CeIr2Sn2 (P4/nmm) / DFT-r2SCAN / states at the Fermi level 0.53 per eV per atom
C7H11MnN5O7 (P-1, no. 2) / r2SCAN + spin-orbit coupling / magnetic anisotropy constant 0.0097 MJ/m³ / magnetic anisotropy energy 0.018 meV per magnetic atom
CrNbO4 (I41md, no. 109) / r2SCAN+U / volume 10.9 Å³/atom
MoRh2Al8 (Immm, no. 71) / DFT-r2SCAN / absorption of a small sphere in water (400 to 700 nm) 8.7 μm²/μm³ / absorption of a small sphere in water (700 to 1350 nm) 4.7 μm²/μm³
Ba2Zr6O13 (C2/m, no. 12) / DFT-r2SCAN / unscreened plasma energy of free electrons 1.91 eV / least unscreened plasma energy over polarisations 0.15 eV / lowest plasmon 1.86 eV / width of clear window above plasmon 3.52 eV / sunlight absorbed by an opaque piece 78 % / daylight through a 10 nm film 89 %
La2Ir4Sn3Sb (P-4m2) / DFT-r2SCAN / elastic constant (C11) 196 GPa / elastic constant (C12) 96.5 GPa / elastic constant (C13) 114 GPa / elastic constant (C33) 209 GPa / elastic constant (C44) 40.6 GPa / elastic constant (C66) 45.3 GPa
Cs4KH3F2 (Immm) / DFT-HSE06 / calculated band gap 3.83 eV
Mg4Ir2GeSi (P-6m2, no. 187) / DFT-r2SCAN / mean interband ε2 from 800 to 2500 nm 9.5
K3TlCr2O8 (P-3m1) / DFT-r2SCAN / volume 17.9 Å³/atom
ScCuSi (P-62m) / DFT-r2SCAN / volume 15.4 Å³/atom
La3Ir2Zn (Pnma, no. 62) / DFT-r2SCAN / states at the Fermi level per eV per atom of its element (La 5d) 0.96 / states at the Fermi level per eV per atom of its element (La 4f) 0.094 / states at the Fermi level per eV per atom of its element (Ir 5d) 0.27 / states at the Fermi level per eV per atom of its element (Zn 3d) 0.012
Sr2Cu2Sn (C2/c, no. 15) / DFT-r2SCAN / colour CIELAB (L*) 79 / colour CIELAB (a*) -1 / colour CIELAB (b*) 7 / colour CIELAB (C*) 7
Pb4CrSb3O13 (R3m, no. 160) / r2SCAN+U / hole mass (in the ab plane) 2.7 m_e / hole mass (along c) 11 m_e
Y3MgC4 (Immm, no. 71) / DFT-r2SCAN / plasma frequency 2.98 eV / rms Fermi velocity 4.19 ×10⁵ m/s / resistivity times mean free path 25.2 ×10⁻¹⁶ Ω m² / lowest plasma frequency 2.56 eV / highest plasma frequency 3.22 eV / resistivity times mean free path along best axis 22.0 ×10⁻¹⁶ Ω m²
NiIr3Zn4 (I4/mmm, no. 139) / DFT-r2SCAN / states at the Fermi level 0.47 per eV per atom
Li4PdHfO6 (C2, no. 5) / DFT-r2SCAN / electron mass (at 6° from [101]) 1.2 m_e / electron mass (along b) 3.7 m_e / electron mass (at 6° from [10−1]) 12 m_e